Calculated properties

When Sn at the Mo(110)/α-quartz SiO2(0001) coincidence interface with O-terminated SiO2 (substituting at the Mo site of greatest compression, areal density one solute per 1.19 nm², 17:6 cell matching, rotation angle 4.7°, SiO2 in-plane strains of -0.9% and -4.3%) is calculated with r2SCAN (remark: not checked against measurements; an idealized interface, with no sites tried inside the SiO2; the partner has distorted), the solute segregation energy, referenced to a substitutional site in bulk Mo (negative values favour segregation) is 0.20 eV.
When Pt at the bcc Mo Σ9 (114)[1-10] symmetric tilt GB (Mo-site substitution, d = 2.1 Å from the GB plane, GB area per solute 0.84 nm²) is calculated with r2SCAN (remark: this method missed its lab check), the solute segregation energy, referenced to a substitutional site in bulk Mo (negative values favour segregation) is -0.77 eV.
We ran r2SCAN on Ti segregant at the Ta-terminated Mo(110)/WC-type TaN(0001) coincidence interface (substituting at the Mo site of greatest compression, areal density one solute per 1.05 nm², 15:14 cell matching, rotation angle 0.4°, TaN in-plane strains of 1.4% and -0.7%) (remark: not checked against measurements; an idealized interface, with no sites tried inside the TaN) and found that its solute segregation energy, referenced to a substitutional site in bulk Mo (negative values favour segregation) is 0.12 eV.
We ran RPBE on rhenium segregated at the Mo(110)∥Si-terminated 3C-SiC(111) coincidence interface (one solute per 0.84 nm² of interface, lattice-matched at 6:5 surface cells with a 19.5° twist, mismatch strain of 2.3% and 0.2% taken up by SiC) (remark: not checked against measurements; an idealized interface, with no sites tried inside the SiC) and found that its segregation energy at the preferred site with respect to the substitutional position in bulk Mo (negative = exothermic) is -0.20 eV.
When Al at the coincidence interface of Mo(001) with TiN(001) (substituting for Mo 1.8 Å from the interface plane, one solute atom per 0.79 nm², matched at 8:9 surface cells, rotated by 45°, TiN strained by -0.7% and -0.7%) is calculated with r2SCAN (remark: not checked against measurements; an idealized interface, with no sites tried inside the TiN), the solute segregation energy, referenced to a substitutional site in bulk Mo (negative values favour segregation) is -1.02 eV.
We ran r2SCAN on S at the Mo(110)/α-Al2O3(0001) coincidence interface with Al-terminated α-Al2O3 (substituting for Mo on the interface plane, one solute atom per 0.77 nm², matched at 11:4 surface cells, rotated by 7.1°, Al2O3 strained by 2.4% and -3.9%) (remark: not checked against measurements; an idealized interface, with no sites tried inside the Al2O3; the cell's two interfaces act on each other across the thin layer) and found that its solute segregation energy, referenced to a substitutional site in bulk Mo (negative values favour segregation) is -2.20 eV.
When Ta at the coincidence interface of Mo(110) with bcc Ta(110) (areal solute density 1/0.63 nm⁻², commensurate 9:8 surface cells, θ = 19.5°, ε(Ta) = 1.1%, 1.1%) is calculated with RPBE (remark: not checked against measurements; an idealized interface, with no sites tried inside the Ta; an atom of the conductor has entered the other material), the segregation energy at the preferred site with respect to the substitutional position in bulk Mo (negative = exothermic) is 0.08 eV.